DFT results

1. sodium interstitial in amorphous SrTiO3, EF = (E_VBM + E_CBM)/2: r2SCAN+rVV10 on r2SCAN geometries (remark: not checked against measurements; a learned potential made the glass) stable charge state q 1 e
2. clean Si(001)-(2×1) with a top layer of Ge, neutral Sb atom on Si's site, 2.36 nm² surface cell: r2SCAN+rVV10 (remark: this method missed its lab check; may include the trapping of the dopant's carrier) E(layer 2) − E(layer 9) -0.63 eV, segregation energy from layer 9 to layer 3 (between dimer rows), negative if favorable -0.35 eV, E(layer 3, under a dimer row) − E(layer 9) -0.18 eV, E_seg, 9th → 4th layer, between dimer rows (negative if favorable) -0.32 eV, E_seg, 9th → 4th layer, under a dimer row (negative if favorable) -0.21 eV, segregation energy from layer 9 to layer 6, negative if favorable -0.13 eV
3. Al_Hf–V_O complex at the 180° (100) domain wall in orthorhombic Pca2_1 HfO2, with the tetragonal pattern reversed and the polar layers in register, charge +1, defect at (0, 0, 0) and (-0.25, -0.25, 0.25) of the non-polar parent's cell, 3-fold O site, one defect per 51 Å² of wall: r2SCAN+rVV10 (remark: not checked against measurements; the wall slides freely from some places; uncorrected for its images' field, which can attract the wall) E_bind (defect–wall, positive when attractive) 0.747 eV
4. amorphous HfO2 with 6.7 OH per nm², band of the O-H stretch of OH bonded to two Hf (the highest in wavenumber of 3 such; one mode per cell), 1.2 nm² cell: GGA-PBEsol (remark: not checked against measurements; one small patch, and a learned potential made the glass; rough, from few k-points) IR band intensity per simulation cell (sum over both field directions parallel to the surface) 7.0 km/mol
5. sinoite (disilicon dinitride oxide), N-on-O antisite (N_O), ground-state structure at each charge state q: r²SCAN (remark: not checked against measurements) relaxation volume in charge state +1 with the Fermi level at the valence band maximum 1.4 Å³, relaxation volume for q = +1, EF at the CBM 12.1 Å³
6. the product complex of the gas-phase ligand exchange IrCl3 + BH3 → IrHCl2 + BH2Cl, triplet: PBE0-D3(BJ)//ωB97X-D3(BJ) (remark: not checked against measurements; strong spin-orbit coupling is left out) 298 K enthalpy referenced to the isolated reactants -189.7 kJ mol⁻¹
7. fluorinated monoclinic ZrO2(-111) surface at a F coverage of 18.0 nm⁻², top Zr atom (originally bonded to already come out onto the surface, 6.4 Å from its site, and has 6 F) carrying 4 NMe2 (the surface has 4 F fewer), surface: rebuilt, cell area: 1.33 nm²: r2SCAN+rVV10 (remark: a state may be metastable; includes a rearrangement of the surface; the surface has many rebuilt forms, and lower ones may exist; the surface is metastable, as it has a lower form) Bader charge q of the zirconium atom 2.45 e, total ligand charge by Bader partitioning -1.98 e, outward movement of the Zr atom -0.34 Å, shortest zirconium–surface bond length 2.24 Å, number of surface bonds retained by the Zr atom 2
8. aluminum(III) oxide, O primary knock-on atom (PKA), corundum, CN = 4 (Al), 190 atoms, 0 K, PKA direction [0.96 -1 0.04 0.74], 29° off a PKA-to-ligand vector, impact parameter b = 0.8 Å to O 2.6 Å ahead: r2SCAN molecular dynamics maximum displacement of the primary knock-on atom after a recoil of 42.8 eV 2.48 Å, maximum displacement of the primary knock-on atom after a recoil of 46.9 eV 2.97 Å, maximum displacement of the primary knock-on atom after a recoil of 51.4 eV 3.08 Å
9. gas-phase reaction Ta(nPr)F4 → TaF4 + nPr: a collision-limit estimate on r2SCAN-D4//PBE0-D3(BJ) (remark: not checked against measurements) log10 of an upper bound on the high-pressure rate constant in s⁻¹ at 200 °C -9.4, log10 of an upper bound on the high-pressure rate constant in s⁻¹ at 300 °C -4.3, log10 of an upper bound on the high-pressure rate constant in s⁻¹ at 400 °C -0.8
10. gaseous CH3CF=CH2, name: 2-fluoropropene: ωB97X-D3(BJ) C-H bond length (min.) 1.081 Å, longest C–H bond distance 1.093 Å, C-C bond length (min.) 1.321 Å, longest C–C bond 1.490 Å, C–F bond length 1.356 Å
11. gaseous PMe, name: methylphosphorus: B2GP-PLYP-D3(BJ)//ωB97X-D3(BJ) (remark: not checked against measurements) ionisation energy (vertical) 9.00 eV, first adiabatic ionization energy 8.82 eV, electron affinity at the fixed neutral geometry 0.45 eV, adiabatic electron affinity (EA_a) 0.52 eV, first VDE of the corresponding monoanion 0.53 eV
12. gaseous CF3OCF3, name: bis(trifluoromethyl) ether: binary-encounter-Bethe (BEB) theory on Hartree-Fock orbitals with an ωB97M-V threshold (remark: not checked against measurements) electron collisional ionisation rate coefficient in a Maxwellian plasma with kT_e = 2 eV 8e-18 m³/s, electron collisional ionisation rate coefficient in a Maxwellian plasma with kT_e = 3 eV 1.7e-16 m³/s, electron collisional ionisation rate coefficient in a Maxwellian plasma with kT_e = 5 eV 2.6e-15 m³/s, electron collisional ionisation rate coefficient in a Maxwellian plasma with kT_e = 10 eV 2.7e-14 m³/s
13. amorphous In-Zn-O with In:Zn = 1:1, O atom (bonded to 2 In and 2 Zn; to 2 In and 3 Zn without the defect; 3.43 Å from the defect) at interstitial H (charge +1; as a hydroxyl; nearest metals Zn at 2.4 Å, Zn at 2.6 Å, In at 2.6 Å, In at 2.8 Å and In at 3.0 Å): LAK on r2SCAN geometries (remark: such values missed their lab check; a learned potential made the glass) C_Q (e²qQ/h) of ¹⁷O -3.20 MHz
14. the gas-phase dissociative ionization e⁻ + AlCl(NMe2)2 → AlCl(NMe2) + NMe2⁺ + 2 e⁻: r2SCAN-D4//ωB97X-D3(BJ) (remark: not checked against measurements; a ground state's spin is unsure; the ion is taken intact, though it has a lower isomer) 0 K thermochemical limit for the reaction 12.17 eV
15. α-cristobalite SiO2(101) with 4.9 single silanols per nm², C atom (in C6H17HfN2; bonded to 2 H, N and C; one of 2 alike) of the adsorbed product of the step O-Hf(NEtMe)3* + H2 → O-HfH(NEtMe)2* + HNEtMe (earlier: Hf(NEtMe)4 binds at O-H and loses NEtMe as HNEtMe), coverage 0.61 per nm²: PBEsol ΔSCF on r2SCAN+rVV10 geometries (remark: its lab check passed, but had no case like this; the product may have lower forms) C 1s BE (vs. E_vac of the adsorbate-free surface, one-point calibration to experiment) 290.61 eV
16. gas-phase reaction Ga(NiPr2)3 → Ga(NHiPr)(NiPr2)2 + propene: PBE0-D3(BJ) imaginary frequency of the transition state (absolute value) 927 1/cm, C···H separation in the TS structure for the bond undergoing scission 1.677 Å, N···C separation in the TS structure for the bond undergoing scission 1.594 Å, r‡(N···H), forming 1.138 Å